First-principles data

WGeSi (I4mm), Al substituting for Si, 1 in 9 / DFT (r2SCAN) / DOS within ~0.4 eV of E_F 0.190 states/eV per atom
w-boron nitride (P6₃mc, #186), neutral V_N, 36-atom cell / DFT (PBEsol) / largest atomic spin magnetic moment 0.120 Bohr magnetons
NiPt(101̄0) surface (R3̄m, #166), 3.8 Å film / MEAM (force field) / γ_surf 1.79 J/m^2
ZrMo₂ (I4₁/amd, #141), under -0.8% of biaxial strain in the (001) plane / DFT (r2SCAN) / DOS within ~0.4 eV of E_F 0.574 states/eV per atom
FeNiB2 (Pmn21) / DFT (LDA) (remark: doubtful: it includes the strain energy of another functional's geometry) / enthalpy of formation -0.38 eV per atom
Ag (Fm-3m), (001) surface, 8.0 Å film / DFT (LDA) / DOS within ~0.2 eV of E_F 0.262 states/eV per atom
Ni3S4 (I41/amd), neutral S-on-Ni antisite (4-fold site), 28-atom cell / DFT (PBEsol) / mean outward relaxation of the nearest neighbours around the defect 0.181 Å / maximum displacement of a host atom from its unrelaxed position 0.285 Å
Mg₂ZnO₃(100) surface (C2/m, #12), 12.8 Å film / DFT (PBE) / γ_surf 0.75 J/m^2